Calculated properties

SrAu2Al5 in Immm was studied in PBEsol + spin-orbit coupling, where its r.m.s. band velocity at the Fermi level equals 0.73 ×10⁶ m/s, its logarithmic moment ωln of the Eliashberg function equals 16 meV, its ħω̄_2 equals 21 meV, its λ⟨ω²⟩ equals 160 meV², its λ-weighted median phonon energy equals 16 meV and its phonon cutoff energy equals 50 meV.

Within r²SCAN, Lu₂ZnO₄ in C2/m, monoclinic is found to have an average phonon frequency of the Lu atoms of 141 cm-1, an average phonon frequency of the Zn atoms of 178 cm-1 and an average phonon frequency of the O atoms of 426 cm-1.

Within r²SCAN, La2O2(SeO3) in Pc is found to have a maximum longitudinal piezoelectric modulus e of 1.31 C/m², an effective d33 along the optimum direction of 15.9 pC/N, a maximum longitudinal piezoelectric voltage coefficient of 84.8 mV m/N and a thin-film piezo coefficient e31f (max.) of 0.93 C/m².

Within r2SCAN+rVV10, NaGdSe₂ in R3̄m, rhombohedral (at T = 600 K) is found to have a grain-interior phonon thermal conductivity parallel to a at 100 nm grain size of 2.0 W/m·K, a grain-interior phonon thermal conductivity parallel to b at 100 nm grain size of 2.0 W/m·K and a κL along c in a single 100 nm grain of 0.65 W/m·K.

Within HSE06 + spin-orbit coupling, holes in Zn₂GaPN₄ in I4̄, tetragonal is found to have a largest ratio of power factor to scattering time at room temperature with a thermopower of at least 100 μV/K in magnitude of 19 ×10¹⁰ W/(m K² s).

Within r²SCAN, half-Heusler FeZrTe is found to have a maximum longitudinal piezoelectric modulus e of 0.63 C/m², an effective d33 along the optimum direction of 4.9 pC/N, a largest shear piezoelectric modulus d of 8.4 pC/N, a hydrostatic piezoelectric strain coefficient (magnitude) of 0.0 pC/N, a maximum longitudinal piezoelectric voltage coefficient of 15.9 mV m/N and a maximum thickness-mode electromechanical coupling coefficient k_t² of 0.6 %.

HfZrGa in Fmmm was studied in r²SCAN, where its one-dimensional rms displacement of Hf atoms at 298 K equals 0.072 angstrom, its one-dimensional rms displacement of Zr atoms at 298 K equals 0.074 angstrom and its one-dimensional rms displacement of Ga atoms at 298 K equals 0.074 angstrom.

Within r2SCAN+rVV10, TeSe₂ in C2, monoclinic is found to have an average self-force constant of Te of 90 N/m and an average self-force constant of Se of 88 N/m.

Within r2SCAN + spin-orbit coupling, electrons in Ag₂MgGeS₄ in Pmn2₁, orthorhombic is found to have an absolute Seebeck coefficient S(T = 600 K) at doping level N = 1e+18 cm⁻³ of -406 μV K⁻¹, an absolute Seebeck coefficient S(T = 600 K) at doping level N = 1e+19 cm⁻³ of -216 μV K⁻¹ and an absolute Seebeck coefficient S(T = 600 K) at doping level N = 1e+20 cm⁻³ of -76 μV K⁻¹.

ZnAl₂SeS₃ in P1, triclinic was studied in r²SCAN, where its vibrational contribution to the free energy at 50 K equals 46 meV per atom, its vibrational contribution to the free energy at 100 K equals 43 meV per atom, its vibrational contribution to the free energy at 200 K equals 30 meV per atom, its vibrational contribution to the free energy at 298 K equals 7 meV per atom, its vibrational contribution to the free energy at 600 K equals -104 meV per atom and its vibrational contribution to the free energy at 1000 K equals -309 meV per atom.

Electrons in Ba₂ZnF₆ in Cmce, orthorhombic was studied in HSE06 + spin-orbit coupling, where its absolute Seebeck coefficient S(T = 300 K) at doping level N = 1e+18 cm⁻³ equals -423 μV K⁻¹, its absolute Seebeck coefficient S(T = 300 K) at doping level N = 1e+19 cm⁻³ equals -231 μV K⁻¹ and its absolute Seebeck coefficient S(T = 300 K) at doping level N = 1e+20 cm⁻³ equals -79 μV K⁻¹.

Within r2SCAN+rVV10, BaP₃ in P2₁/c, monoclinic is found to have a calculated E_gap of 1.59 eV.